Simulation summary

With r²SCAN+SOC, we obtain for p-type conduction in BiLaOS$_{2}$ (P4/nmm) (remark: The undoped crystal's own electrons and holes change the coefficient by 10 μV/K or more up to 10¹⁸ per cm³ at 600 K and up to 10¹⁹ at 900 K, and the second set's often at heavier doping and lower temperature too. Those values, of which some even have their sign reversed, hang on the gap, and on giving electrons and holes the same relaxation time. r2SCAN usually makes a gap too narrow. HSE06 gives these bands a gap of 0.68 eV) a thermopower S with 1e+18 carriers/cm³ at 900 K of -101 uV/K, a thermopower S with 1e+19 carriers/cm³ at 900 K of 129 uV/K, a thermopower S with 1e+20 carriers/cm³ at 900 K of 225 uV/K and a thermopower S with 1e+21 carriers/cm³ at 900 K of 100 uV/K.
With HSE06+SOC, we obtain for conduction electrons in Nb$_{3}$BiO$_{9}$ (P2$_{1}$/m) a thermopower S with 1e+18 carriers/cm³ at 900 K of -746 uV/K, a thermopower S with 1e+19 carriers/cm³ at 900 K of -548 uV/K, a thermopower S with 1e+20 carriers/cm³ at 900 K of -351 uV/K and a thermopower S with 1e+21 carriers/cm³ at 900 K of -159 uV/K.
Calculations on holes in SrZnO2 (Pna21) with HSE06+SOC (remark: The holes are so heavy that they may hop rather than move in bands, which the calculation assumes) yield a thermopower S with 1e+18 carriers/cm³ at 900 K of 888 uV/K, a thermopower S with 1e+19 carriers/cm³ at 900 K of 690 uV/K, a thermopower S with 1e+20 carriers/cm³ at 900 K of 491 uV/K and a thermopower S with 1e+21 carriers/cm³ at 900 K of 292 uV/K.
With r²SCAN+SOC, we obtain for conduction electrons in Ni$_{9}$Ti$_{2}$Zr (R$\bar{3}$m) (remark: The undoped crystal's own electrons and holes change the coefficient by 10 μV/K or more up to 10²¹ per cm³ at 300 K, up to 10²¹ at 600 K and up to 10²¹ at 900 K, and the second set's often at heavier doping and lower temperature too. Those values, of which some even have their sign reversed, hang on the overlap, and on giving electrons and holes the same relaxation time. HSE06 gives these bands no gap) a thermopower S with 1e+18 carriers/cm³ at 900 K of 8 uV/K, a thermopower S with 1e+19 carriers/cm³ at 900 K of 8 uV/K, a thermopower S with 1e+20 carriers/cm³ at 900 K of 7 uV/K and a thermopower S with 1e+21 carriers/cm³ at 900 K of 0 uV/K.
With r²SCAN+SOC, we obtain for holes in HgCdTe2 (P-4m2) (remark: The undoped crystal's own electrons and holes change the coefficient by 10 μV/K or more up to 10¹⁸ per cm³ at 300 K, up to 10¹⁹ at 600 K and up to 10¹⁹ at 900 K, and the second set's often at heavier doping and lower temperature too. Those values, of which some even have their sign reversed, hang on the gap, and on giving electrons and holes the same relaxation time. r2SCAN usually makes a gap too narrow. HSE06 gives these bands a gap of 0.45 eV) a thermopower S with 1e+18 carriers/cm³ at 900 K of -67 uV/K, a thermopower S with 1e+19 carriers/cm³ at 900 K of 80 uV/K, a thermopower S with 1e+20 carriers/cm³ at 900 K of 208 uV/K and a thermopower S with 1e+21 carriers/cm³ at 900 K of 87 uV/K.
With r²SCAN+SOC, we obtain for p-type conduction in ZnCuAgSiTe$_{4}$ (I$\bar{4}$) (remark: The undoped crystal's own electrons and holes change the coefficient by 10 μV/K or more up to 10¹⁹ per cm³ at 600 K and up to 10¹⁹ at 900 K, and the second set's often at heavier doping and lower temperature too. Those values, of which some even have their sign reversed, hang on the gap, and on giving electrons and holes the same relaxation time. r2SCAN usually makes a gap too narrow. HSE06 gives these bands a gap of 0.79 eV) a thermopower S with 1e+18 carriers/cm³ at 900 K of -87 uV/K, a thermopower S with 1e+19 carriers/cm³ at 900 K of 144 uV/K, a thermopower S with 1e+20 carriers/cm³ at 900 K of 233 uV/K and a thermopower S with 1e+21 carriers/cm³ at 900 K of 110 uV/K.
Calculations on conduction electrons in TaAgS$_{3}$ (Cmcm) with r²SCAN+SOC (remark: The undoped crystal's own electrons and holes change the coefficient by 10 μV/K or more up to 10¹⁹ per cm³ at 300 K, up to 10²⁰ at 600 K and up to 10²⁰ at 900 K, and the second set's often at heavier doping and lower temperature too. Those values, of which some even have their sign reversed, hang on the gap, and on giving electrons and holes the same relaxation time. r2SCAN usually makes a gap too narrow. HSE06 gives these bands a gap of 0.41 eV) yield a thermopower S with 1e+18 carriers/cm³ at 900 K of 25 uV/K, a thermopower S with 1e+19 carriers/cm³ at 900 K of 9 uV/K, a thermopower S with 1e+20 carriers/cm³ at 900 K of -105 uV/K and a thermopower S with 1e+21 carriers/cm³ at 900 K of -78 uV/K.
Calculations on conduction electrons in NiAs-type barium monoxide (P6$_{3}$/mmc) with HSE06+SOC yield a thermopower S with 1e+18 carriers/cm³ at 900 K of -671 uV/K, a thermopower S with 1e+19 carriers/cm³ at 900 K of -474 uV/K, a thermopower S with 1e+20 carriers/cm³ at 900 K of -279 uV/K and a thermopower S with 1e+21 carriers/cm³ at 900 K of -114 uV/K.
With HSE06+SOC, we obtain for electrons in AgGeSiP3 (Cm) a thermopower S with 1e+18 carriers/cm³ at 900 K of -102 uV/K, a thermopower S with 1e+19 carriers/cm³ at 900 K of -188 uV/K, a thermopower S with 1e+20 carriers/cm³ at 900 K of -258 uV/K and a thermopower S with 1e+21 carriers/cm³ at 900 K of -120 uV/K.
With HSE06+SOC, we obtain for conduction electrons in indium tantalate (Cmmm) a thermopower S with 1e+18 carriers/cm³ at 900 K of -631 uV/K, a thermopower S with 1e+19 carriers/cm³ at 900 K of -434 uV/K, a thermopower S with 1e+20 carriers/cm³ at 900 K of -246 uV/K and a thermopower S with 1e+21 carriers/cm³ at 900 K of -113 uV/K.
Calculations on conduction electrons in hexagonal praseodymium(III) hydroxide with HSE06 yield a thermopower S with 1e+18 carriers/cm³ at 900 K of -567 uV/K, a thermopower S with 1e+19 carriers/cm³ at 900 K of -370 uV/K, a thermopower S with 1e+20 carriers/cm³ at 900 K of -184 uV/K and a thermopower S with 1e+21 carriers/cm³ at 900 K of -52 uV/K.
Calculations on conduction electrons in GaPtCuO$_{4}$ (Imma) with HSE06+SOC yield a thermopower S with 1e+18 carriers/cm³ at 900 K of -622 uV/K, a thermopower S with 1e+19 carriers/cm³ at 900 K of -427 uV/K, a thermopower S with 1e+20 carriers/cm³ at 900 K of -250 uV/K and a thermopower S with 1e+21 carriers/cm³ at 900 K of -137 uV/K.
Calculations on conduction electrons in SnGaSbO$_{6}$ (P$\bar{3}$1c) with HSE06+SOC yield a thermopower S with 1e+18 carriers/cm³ at 900 K of -447 uV/K, a thermopower S with 1e+19 carriers/cm³ at 900 K of -254 uV/K and a thermopower S with 1e+20 carriers/cm³ at 900 K of -94 uV/K.
Calculations on p-type conduction in ZnMg$_{2}$S$_{3}$ (Cc) with HSE06+SOC yield a thermopower S with 1e+18 carriers/cm³ at 900 K of 789 uV/K, a thermopower S with 1e+19 carriers/cm³ at 900 K of 591 uV/K, a thermopower S with 1e+20 carriers/cm³ at 900 K of 393 uV/K and a thermopower S with 1e+21 carriers/cm³ at 900 K of 200 uV/K.
Calculations on conduction electrons in Au$_{2}$PdF$_{6}$ (P$\bar{1}$) with r²SCAN+SOC (remark: The undoped crystal's own electrons and holes change the coefficient by 10 μV/K or more up to 10¹⁹ per cm³ at 600 K and up to 10²⁰ at 900 K, and the second set's often at heavier doping and lower temperature too. Those values hang on the gap, and on giving electrons and holes the same relaxation time. r2SCAN usually makes a gap too narrow. HSE06 gives these bands a gap of 1.90 eV) yield a thermopower S with 1e+18 carriers/cm³ at 900 K of -321 uV/K, a thermopower S with 1e+19 carriers/cm³ at 900 K of -325 uV/K, a thermopower S with 1e+20 carriers/cm³ at 900 K of -328 uV/K and a thermopower S with 1e+21 carriers/cm³ at 900 K of -179 uV/K.
With r²SCAN+SOC, we obtain for p-type conduction in monoclinic barium bismuthate (C2/m) (remark: The undoped crystal's own electrons and holes change the coefficient by 10 μV/K or more up to 10¹⁸ per cm³ at 300 K, up to 10²⁰ at 600 K and up to 10²⁰ at 900 K, and the second set's often at heavier doping and lower temperature too. Those values, of which some even have their sign reversed, hang on the gap, and on giving electrons and holes the same relaxation time. r2SCAN usually makes a gap too narrow. HSE06 gives these bands a gap of 0.59 eV) a thermopower S with 1e+18 carriers/cm³ at 900 K of -54 uV/K, a thermopower S with 1e+19 carriers/cm³ at 900 K of -22 uV/K, a thermopower S with 1e+20 carriers/cm³ at 900 K of 204 uV/K and a thermopower S with 1e+21 carriers/cm³ at 900 K of 133 uV/K.
With r²SCAN+SOC, we obtain for conduction electrons in Sr$_{2}$Sn(Se$_{4}$)(OH)$_{6}$·6H$_{2}$O (P$\bar{1}$) (remark: The undoped crystal's own electrons and holes change the coefficient by 10 μV/K or more up to 10¹⁹ per cm³ at 900 K, and the second set's often at heavier doping and lower temperature too. Those values hang on the gap, and on giving electrons and holes the same relaxation time. r2SCAN usually makes a gap too narrow. HSE06 gives these bands a gap of 1.45 eV) a thermopower S with 1e+18 carriers/cm³ at 900 K of -430 uV/K, a thermopower S with 1e+19 carriers/cm³ at 900 K of -415 uV/K, a thermopower S with 1e+20 carriers/cm³ at 900 K of -229 uV/K and a thermopower S with 1e+21 carriers/cm³ at 900 K of -48 uV/K.
With r²SCAN+SOC, we obtain for conduction electrons in MgLa$_{6}$Ge$_{2}$S$_{14}$ (P3) a thermopower S with 1e+18 carriers/cm³ at 900 K of -709 uV/K, a thermopower S with 1e+19 carriers/cm³ at 900 K of -510 uV/K, a thermopower S with 1e+20 carriers/cm³ at 900 K of -314 uV/K and a thermopower S with 1e+21 carriers/cm³ at 900 K of -126 uV/K.
Calculations on p-type conduction in tristrontium dibismuthide (R$\bar{3}$) with HSE06+SOC yield a thermopower S with 1e+18 carriers/cm³ at 900 K of 94 uV/K, a thermopower S with 1e+19 carriers/cm³ at 900 K of 159 uV/K and a thermopower S with 1e+20 carriers/cm³ at 900 K of 125 uV/K.
With HSE06+SOC, we obtain for conduction electrons in NbSeBr$_{3}$ (P2/c) a thermopower S with 1e+18 carriers/cm³ at 900 K of -722 uV/K, a thermopower S with 1e+19 carriers/cm³ at 900 K of -524 uV/K, a thermopower S with 1e+20 carriers/cm³ at 900 K of -327 uV/K and a thermopower S with 1e+21 carriers/cm³ at 900 K of -134 uV/K.
With HSE06+SOC, we obtain for conduction electrons in Mo$_{2}$ScAgO$_{8}$ (P$\bar{3}$m1) a thermopower S with 1e+18 carriers/cm³ at 900 K of -822 uV/K, a thermopower S with 1e+19 carriers/cm³ at 900 K of -623 uV/K, a thermopower S with 1e+20 carriers/cm³ at 900 K of -425 uV/K and a thermopower S with 1e+21 carriers/cm³ at 900 K of -226 uV/K.
Calculations on conduction electrons in silver(I) selenide (Pnma) with HSE06+SOC yield a thermopower S with 1e+18 carriers/cm³ at 900 K of -27 uV/K, a thermopower S with 1e+19 carriers/cm³ at 900 K of -78 uV/K and a thermopower S with 1e+20 carriers/cm³ at 900 K of -113 uV/K.
Calculations on conduction electrons in Mg$_{2}$OSe (Pmmn) with HSE06+SOC yield a thermopower S with 1e+18 carriers/cm³ at 900 K of -516 uV/K, a thermopower S with 1e+19 carriers/cm³ at 900 K of -325 uV/K and a thermopower S with 1e+20 carriers/cm³ at 900 K of -179 uV/K.
Calculations on electrons in SrTiTeO6 (P312) with r²SCAN+SOC yield a thermopower S with 1e+18 carriers/cm³ at 900 K of -664 uV/K, a thermopower S with 1e+19 carriers/cm³ at 900 K of -466 uV/K, a thermopower S with 1e+20 carriers/cm³ at 900 K of -272 uV/K and a thermopower S with 1e+21 carriers/cm³ at 900 K of -100 uV/K.